With DFT (PBEsol), we obtain for diffusion of the Ru self-interstitial along the Σ7 (321)[-111] symmetric tilt grain boundary in CsCl-type RuAl (remark: not checked against measurements) a migration barrier (along [-111]) of 0.41 eV.

Calculations on the reaction 1/2 O2(g) → O(surface) on H-passivated Si0.5Ge0.5(100)-2×1 (1 H/dimer atom) at an added O coverage of 13.1 atoms nm⁻² (periodic surface cell, 1.23 nm² in area) with RPBE//r²SCAN+rVV10 (remark: r2SCAN+rVV10 missed its lab check on metals; a rebuilt layer, which a real surface needn't reach; one random arrangement of the alloy) yield a mean reaction energy (from zero up to this coverage) of -3.29 eV and a mean reaction energy (from 6.5 per nm² up to this coverage) of -3.42 eV.

With r²SCAN+rVV10//rev-vdW-DF2, we obtain for adsorbed TaNCl4 on ε-TaN(10-11) (N termination) (remark: the same calculation in rev-vdW-DF2 missed its lab check; some starts fell apart, so it may be short-lived) a formation energy (against Ta(s), HCl(g), NH3(g) and H2(g)) of -7.64 eV.

Calculations on the etch step *RuF5 + *F → RuF6(g) (the Ru is an adatom, and takes F from the terrace) on Ru(0001) with a terrace F density of 1.0 per nm² (periodic surface cell, 1.01 nm² in area) with RPBE//r²SCAN+rVV10 (remark: not checked against measurements) yield a reaction energy (to the adsorbed product in its lowest form found) of 0.75 eV.

With r²SCAN-D4//ωB97X-D3(BJ), we obtain for dissociative electron attachment to gas-phase NbO2F yielding NbO2⁻ + F (remark: not checked against measurements) a thermochemical threshold energy at 0 K of 4.42 eV.

Calculations on the initial uptake of tricarbonyl(cycloheptatriene)molybdenum after the inhibitor butanal (100 Pa; a layer with a one-molecule gap in each cell wherever it stays) on clean Mo(110) vs. amorphous SiO2 with 4.1 OH/nm² (10 Pa precursor partial pressure) with transition-state theory on r²SCAN+rVV10 (no better than guessing on published processes) (remark: this method missed its lab check on sticking probabilities; first steps on ideal surfaces, not a film's selectivity; one patch of a glass that a learned potential made; the slab has a lower form; this approach missed its lab check on selectivity; uptake on Mo(110) is rough; uptake on SiO2 may be too low) yield a log10 of the uptake rate on Mo(110) over that on SiO2 (150 °C) of -24.6.

Calculations on an H atom (neighbours Ga at 1.59 Å (which has 3 O); nearest O at 2.63 and 2.70 Å) at an O vacancy holding one H (charge -1; as H on metal; the missing O was bonded to 1 In and 2 Ga; nearest metals Ga at 1.6 Å, Ga at 1.8 Å, In at 2.3 Å, Zn at 3.2 Å and Zn at 3.2 Å) in reduced-density amorphous InGaZnO4 (ρ = 4.75 g cm⁻³) with DFT (r2SCAN) (remark: such values missed their lab check, which had only other elements; a learned potential made the glass; metals trap two of the electrons, and in HSE06 such forms are almost never as stable as charge +1) yield a quadrupole coupling C_Q of ²H of 0.063 MHz and a field-gradient asymmetry η of 0.18.

Calculations on interstitial N in wurtzite GaN (P63mc) (net spin 1 μB at charge 0 and 0 μB at charge -1) with hybrid DFT (HSE06) (remark: such values missed their lab check) yield a relaxation energy (charge 0, from the geometry of charge -1) of 0.72 eV, a Huang Rhys factor (charge 0, from the geometry of charge -1) of 13, an effective phonon energy (charge 0, along the 0/-1 configuration coordinate) of 49 meV, a relaxation energy (charge -1, from the geometry of charge 0) of 0.72 eV, a Huang Rhys factor (charge -1, from the geometry of charge 0) of 14 and an effective phonon energy (charge -1, along the 0/-1 configuration coordinate) of 48 meV.